Calculated properties

According to DFT-PBEsol, Ruddlesden-Popper Sr3Ti2O7 with 2 K for Sr and 2 Ta for Ti in 2 formula units (lowest arrangement found, stress-free, space group C2, the ideal Ruddlesden-Popper cell's axes a ≤ b, single domain at 0 K and fixed strain) (remark: the same calculation in r2SCAN+rVV10 missed its lab check; a very soft mode makes the permittivity uncertain along one axis; the cell is polar, so this may be a frozen ferroelectric's response) has a lowest principal static dielectric constant of 15.4, a principal static dielectric constant ε<sub>2</sub> (ε<sub>1</sub> ≤ ε<sub>2</sub> ≤ ε<sub>3</sub>) of 144 and a static relative permittivity ε<sub>r</sub> (maximum principal value) of 171.
According to r²SCAN+rVV10 with HSE06 band edges, the point defect As<sub>Ge</sub> in rhombohedral GeTe (in the growth that favours it most, with chemical potentials relative to the elements of -0.05 eV for As and -0.08 eV for Ge) (remark: the defect may not keep this charge in a larger cell; not checked against measurements) has a formation energy at the VBM for charge state -1 of 1.64 eV.
According to PBE0-D3(BJ)//ωB97X-D3(BJ), the gas-phase dissociation HNEtMe → NEtMe + H (parent molecule: ethylmethylamine) (remark: not checked against measurements) has a dissociation energy at 0 K of 3.77 eV.
At the DFT-HSE06 level, NaBa2O (Cmme) (r2SCAN structure, axes a < c < b) (remark: without dispersion, so weakly bound layers or chains may lie too far apart) shows an average carrier speed at the Fermi level of 5.21 ×10⁵ m/s.
According to harmonic transition-state theory on RPBE//rev-vdW-DF2, the dissociation of adsorbed RuH(PF<sub>2</sub>)<sub>2</sub>(PF<sub>3</sub>)<sub>2</sub> into adsorbed Ru(PF<sub>2</sub>)<sub>2</sub>(PF<sub>3</sub>)<sub>2</sub> and H on Ru(0001) has a log10 of the backward rate constant in site⁻¹ s⁻¹ at 300 °C and unit coverages of 10.9.
According to rev-vdW-DF2, the band of the rock of SiH2 bonded to Ge and Si (mixed with the rock of SiH3 bonded to Si; one mode per cell) at the reacting site after the step Si2H6(g) → Si2H5* + H* (at two bonded surface atoms (bare Ge and bare Ge)) on otherwise H-covered Ge(110) (1.4 nm² cell) (remark: the product may have lower forms; less sure, as it couples to atoms that were held) has a harm. freq. of 307 1/cm.
According to DFT-r2SCAN, a Zn atom (bonded to 3 O; to 4 O without the defect; 2.00 Å from the defect) at an O vacancy (charge 0; the missing O was bonded to 1 In and 3 Zn; nearest metals In at 1.2 Å, Zn at 2.0 Å, Zn at 2.4 Å, Zn at 2.8 Å and Zn at 3.3 Å) in amorphous mixed oxide of indium, gallium and zinc in the atomic proportions 3:1:1 (remark: not checked against measurements; a learned potential made the glass; with the core hole its sign may differ) has a Zn 1s binding energy shift without final-state effects, relative to the Zn average in the defect-free film of 0.77 eV and a Zn 1s binding energy shift in the initial-state approximation, relative to the same atom without the defect of 0.67 eV.
At the PBE0-D3(BJ)//ωB97X-D3(BJ) level, FeF(CO)<sub>3</sub> → Fe(CO)<sub>3</sub> + F (gas phase) (remark: not checked against measurements; a ground state's spin is unsure) shows a dissociation energy at 0 K of 4.34 eV.
According to r²SCAN+rVV10, one NH3 molecule in Si<sub>32</sub>C<sub>16</sub>O<sub>48</sub>H<sub>32</sub> supercell representing OSG (SiCOH) with one CH<sub>2</sub> bridge per three oxygen bridges (at one cell's lowest site, centred 2.08 Å from the nearest atom of the undisturbed glass, closest contact H to H 2.28 Å, at rest) (remark: the glass is a bond-switching model) has a 7th highest guest harmonic frequency in the frozen-host approximation of 290 1/cm, a 8th highest guest harmonic frequency in the frozen-host approximation of 190 1/cm, a 9th highest guest harmonic frequency in the frozen-host approximation of 170 1/cm, a 10th highest guest harmonic frequency in the frozen-host approximation of 140 1/cm, a 11th highest guest harmonic frequency in the frozen-host approximation of 80 1/cm and a 12th highest guest harmonic frequency in the frozen-host approximation of 70 1/cm.
At the r²SCAN+rVV10 level, antipolar orthorhombic (Pbca) ZrO<sub>2</sub> doped with 18.8 cat.% Er, charge-compensated by oxygen vacancies on 4.69% of the O sites (stress-free, one quasi-random Zr26Er6O61 cell) (remark: the antipolar phase is strongly distorted; a more distorted form of the stress-free antipolar phase is lower) shows an average QTAIM atomic charge of Er of 2.21 e, an average QTAIM atomic charge of Zr of 2.68 e and an average QTAIM atomic charge of O of -1.36 e.
At the transition-state theory on HSE06-D3(BJ)//r²SCAN+rVV10 with a ωB97M-V cluster correction level, the etch step (*Ge)(*Si)SiCl2 + HCl(g) → (*Si)SiCl3 + *GeH (HCl breaking the Si-Ge back bond; once the site has reacted with 1 HCl) on Si<sub>0.5</sub>Ge<sub>0.5</sub>(100) (2×1) reconstruction with one Cl on each atom of the dimers (1.22 nm² cell) (remark: r2SCAN+rVV10 missed its lab check on barriers; includes the strain of a crowded layer; one random arrangement of the alloy) shows a common logarithm of the reaction frequency per free site in s⁻¹ at 25 °C, gas supplied at 1 Torr of -28.1, a common logarithm of the reaction frequency per free site in s⁻¹ at 250 °C, gas supplied at 1 Torr of -15.0, a common logarithm of the reaction frequency per free site in s⁻¹ at 600 °C, gas supplied at 1 Torr of -7.9, a log10(k/s⁻¹) from the adsorbed state at 25 °C of -21.8 and a log10(k/s⁻¹) from the adsorbed state at 250 °C of -7.8.
At the DD-PBE0 level, amorphous indium zinc oxide (In:Zn = 1:3 in atomic ratio) with interstitial hydrogen (mean over samples, Fermi level at the conduction band minimum, against ½H2) (remark: a learned potential made the glass; the activation energy is too high, to judge by measurements) shows an E<sub>form</sub>,min + E<sub>mig</sub> (long-range), charge +1 of 0.36 eV.